Calculated properties

When CaGeIn4O8 (R3m) is calculated with SevenNet-0 (machine-learned potential), the formation energy is -1.72 eV per atom.

When CaIr2BP (No. 107) is calculated with GGA-PBEsol, the formation energy is -0.73 eV per atom.

When Cs4TeHI (No. 107) is calculated with r2SCAN+D3(BJ) (remark: doubtful: it includes the strain energy of another functional's geometry), the formation energy is -1.18 eV per atom.

We ran GGA-PBEsol on CaAg2SiS3Se (No. 1) and found that its formation energy is -0.79 eV per atom.

We ran r2SCAN-L on quaternary Heusler VFeCoSi and found that its formation energy is -0.44 eV per atom.

We ran GGA-PBEsol on CuRhPt2Al4 (P4mm) and found that its formation energy is -0.80 eV per atom.

When ordered Na1.5Li0.5BF5 (No. 12) is calculated with r²SCAN, the formation energy is -3.10 eV per atom.

We ran optB88-vdW on ordered Al0.25Ga0.75As0.25Sb0.75 (No. 25) and found that its formation energy is -0.21 eV per atom.

When strontium calcium gold arsenide (SrCaAuAs) (No. 216) is calculated with GGA-PBEsol, the formation energy is -0.94 eV per atom.

When Sn2CSi (R3m) is calculated with optB86b-vdW (remark: doubtful: it includes the strain energy of another functional's geometry), the formation energy is 0.49 eV per atom.

We ran OFR2 on KRbAgRhF6 (No. 216) and found that its formation energy is -2.03 eV per atom.

When Pb4CdSTe4 (R3m) is calculated with LDA, the formation energy is -0.39 eV per atom.

When intermetallic Cu2AgAl3 (No. 123) is calculated with HSE (remark: doubtful: it includes the strain energy of another functional's geometry), the formation energy is -0.09 eV per atom.

When Sr2Hf3O8 (C2/m) is calculated with r²SCAN, the formation energy is -3.62 eV per atom.

We ran rSCAN on LiTiRhSi (F-43m) and found that its formation energy is -0.82 eV per atom.

We ran LDA on Ag2PSe4 (No. 121) (remark: doubtful: it includes the strain energy of another functional's geometry) and found that its formation energy is 0.15 eV per atom.